Simulation summary

Task: estimate the PBEsol result for Cs2 F6 Sn1 [P-3m1, trigonal].
Answer: volume per atom 19.0 Å^3/atom